Calculated properties

Within r2SCAN, O8 Pt1 Sr1 V2 [P-3m1] is found to have a bulk modulus of 84 GPa. Fe3 Ir3 Rh2 [Pmmm] was studied in r2SCAN, where its plasma frequency equals 4.71 eV, its rms Fermi velocity equals 3.55 ×10⁵ m/s, its resistivity times mean free path equals 8.54 ×10⁻¹⁶ Ω m², its lowest plasma frequency equals 4.22 eV, its highest plasma frequency equals 5.10 eV and its resistivity times mean free path along best axis equals 7.54 ×10⁻¹⁶ Ω m². HfTi4Mn5 [P4/mmm] was studied in r2SCAN, where its mean Bader basin volume (Hf) equals 17.0 Å³, its mean Bader basin volume (Ti) equals 11.0 Å³ and its mean Bader basin volume (Mn) equals 17.8 Å³. Within r²SCAN+U, K2FeF5·H2O [C2/c] is found to have a nearest neighbours (O–H) of 0.99 Å, a nearest neighbours (H–F) of 1.57 Å, a nearest neighbours (Fe–F) of 1.92 Å and a nearest neighbours (K–F) of 2.65 Å. Nb4 Pt5 Sn5 [I-4] was studied in r2SCAN, where its bulk modulus equals 150 GPa. Within r²SCAN+rVV10, Ca1 Cl6 Pb1 Zn1 [P-31c] is found to have a quadrupole coupling size (Cl) of 16.6 MHz and a highest NQR line (Cl) of 9.20 MHz. Within r2SCAN, Sn1 Y2 Zn2 [P4/mbm] is found to have a formation energy of -0.59 eV per atom. Ge2 V2 Y1 [I4/mmm] was studied in r2SCAN, where its unscreened plasma energy of free electrons equals 2.90 eV, its least unscreened plasma energy over polarisations equals 1.33 eV, its lowest plasmon equals 17.07 eV, its sunlight absorbed by an opaque piece equals 48 %, its daylight through a 10 nm film equals 23 % and its width of hyperbolic range equals 0.07 eV. Within r²SCAN+rVV10, Am1 Cs8 O6 [R-3] is found to have a mean Bader basin volume (Cs) of 36.3 Å³, a mean Bader basin volume (Am) of 16.7 Å³ and a mean Bader basin volume (O) of 16.6 Å³. Ca3 Ga9 Pd2 [Immm] was studied in r2SCAN, where its field gradient Vzz (Pd) equals -1.52 ×10²¹ V/m², its field gradient's asymmetry (Pd) equals 0.18, its quadrupole coupling size (Pd) equals 24.3 MHz and its highest NQR line (Pd) equals 7.24 MHz. Within r2SCAN, Hf2Pt2GaBi [I-42d] is found to have a nearest neighbours (Hf–Pt) of 2.64 Å, a nearest neighbours (Pt–Ga) of 2.68 Å and a nearest neighbours (Pt–Bi) of 2.79 Å. Ho1 Li2 S4 Sb1 [P2/m] was studied in r2SCAN, where its nearest neighbours (Li–S) equals 2.70 Å, its nearest neighbours (Ho–S) equals 2.72 Å and its nearest neighbours (Sb–S) equals 2.74 Å. Within r²SCAN+rVV10, Hg2IrBr8 [C2/m] is found to have a magnetic moment of 0.00 μB per atom. Within r2SCAN, Ni6 Se2 Si1 [I4mm] is found to have a field gradient Vzz (Si) of -1.01 ×10²¹ V/m² and a field gradient's asymmetry (Si) of 0.01. Within r²SCAN+rVV10, MgTc2O8 [P-3m1] is found to have a distance to the next valence band of 0.00 eV. Within r2SCAN, Pd1 Sc5 Zn4 [P4/mmm] is found to have a formation energy of -0.51 eV per atom. Tl2Ce2TiS6 [C2/m] was studied in r²SCAN+rVV10, where its energy above hull equals 85 meV/atom, its cohesive energy equals 4.91 eV/atom, its density equals 5.16 g/cm³ and its formation energy with spin-orbit coupling equals -1.536 eV/atom. Br1 Cs1 Hg2 [P21/m] was studied in HSE06, where its theoretical least direct gap equals 2.17 eV, its theoretical band gap with spin-orbit coupling equals 1.29 eV and its theoretical least direct gap with spin-orbit coupling equals 2.04 eV. Pd2BiTe [Pbcm] was studied in r2SCAN, where its mean Bader charge (Pd) equals -0.27 e, its mean Bader charge (Bi) equals 0.48 e and its mean Bader charge (Te) equals 0.06 e. C24H16Cl4Cu2FeN8 [P-1] was studied in r²SCAN+rVV10, where its bulk modulus equals 19 GPa. Ga5 Pd1 Sc1 [P4/mmm] was studied in r2SCAN (remark: metallic, and in good metals electrons carry most of the heat), where its electronic thermal conductivity by Wiedemann Franz at 300 K equals 44 W/(m K), its bulk over shear modulus equals 2.38, its longitudinal sound speed equals 4.58 km/s, its transverse sound speed equals 2.38 km/s, its mean sound speed equals 2.66 km/s, its Debye temperature equals 307 K and its minimum lattice thermal conductivity equals 0.78 W/(m K). Co3 Hf2 Zn2 [C2/m] was studied in r2SCAN, where its nearest neighbours (Co–Co) equals 2.47 Å, its nearest neighbours (Co–Zn) equals 2.48 Å and its nearest neighbours (Hf–Co) equals 2.67 Å. Within r2SCAN, Ir1 Pt2 Rh1 [R3m] is found to have an absorption of a small sphere in water (400 to 700 nm) of 8.2 μm²/μm³ and an absorption of a small sphere in water (700 to 1350 nm) of 1.5 μm²/μm³. In5 Ir1 La1 Pt1 [Imm2] was studied in r2SCAN, where its absorption of a small sphere in water (400 to 700 nm) equals 15 μm²/μm³ and its absorption of a small sphere in water (700 to 1350 nm) equals 4.9 μm²/μm³.